## SiH3N(C(CH3)(NCH(CH3)2))(CH(CH3)2) adsorbed on Ni-terminated δ-Ni2Si(100) (axes b < a < c)
detailed balance with unit sticking on r²SCAN+rVV10//rev-vdW-DF2 results
remark: the same calculation in rev-vdW-DF2 missed its lab check on binding energies
log10(k_des/s⁻¹) at 200 °C: -13.8
log10(k_des/s⁻¹) at 300 °C: -7.9
log10(k_des/s⁻¹) at 400 °C: -3.8

## amorphous InGaZnO4 of low density (5.24 g/cm³), Ga atom (neighbours O at 1.78 and 1.91 Å; H at 1.71 Å; nearest metal Ga at 2.96 Å; 1.69 Å from the defect) with the most spin in its sphere at an O vacancy holding one H (charge 0; as H on metal; the missing O was bonded to 2 Ga and 1 Zn; nearest metals Ga at 1.7 Å, Ga at 1.8 Å, Zn at 3.1 Å, Zn at 3.4 Å and In at 3.8 Å)
r2SCAN results
remark: a learned potential made the glass; this form is never the stable one in HSE06
s-channel spin population in the atom's projector augmented-wave sphere: 0.099 electrons
spin-up minus spin-down p occupancy of the atom's PAW sphere: 0.111 electrons
d contribution to the atomic spin moment inside the PAW sphere: 0.007 electrons

## (2×1)-reconstructed Si(100) carrying one H on every dimer atom and 1.7 adsorbed HF/nm², 1.18 nm² supercell
r²SCAN+rVV10 results
remark: a rebuilt layer, which a real surface needn't reach; from a provisional projection
initial mean ICOHP of intact Si–Si backbonds, surface Si later bonded to 1 added H: -5.49 eV
mean ICOHP of the intact Si–Si back bonds after modification, for surface Si bonded to 1 added H: -5.53 eV

## α-cristobalite SiO2(101) with 4.9 single silanols per nm², reaction O-Si(OEt)3* + H → O-Si(OEt)2(OCHMe)* + H2 (hydrogen abstraction by a radical; following O-H* + Si(OEt)4 → O-Si(OEt)3* + EtOH; the grafted Si is bonded to one O of the surface), 1.63 nm² cell
r²SCAN+rVV10 results
remark: not checked against measurements; no other adsorption site was searched
reactant adsorption energy (negative if bound): -0.02 eV